DFT results

## amorphous InGaZnO4 of low density (4.75 g/cm³), nearest metal to an H on metal at an O vacancy holding two H (charge 0)
HSE06 on r2SCAN geometries results
remark: such values missed their lab check; a learned potential made the glass
average absolute value of e²qQ/h (C_Q) for ⁶⁷Zn at 5 such sites occupied by zinc: 20.3 MHz
⁶⁷Zn C_Q magnitude (min of 5 Zn sites): 8.8 MHz
maximum magnitude of the ⁶⁷Zn quadrupolar coupling constant C_Q over 5 sites where that atom is Zn: 31.3 MHz
standard deviation (1σ) of the magnitude of the ⁶⁷Zn quadrupolar coupling constant C_Q over 5 Zn sites: 9.0 MHz
mean abs(C_Q) of ⁷¹Ga for 6 sites with Ga as that atom: 24.0 MHz
minimum magnitude of C_Q(⁷¹Ga) over 6 such Ga sites: 10.6 MHz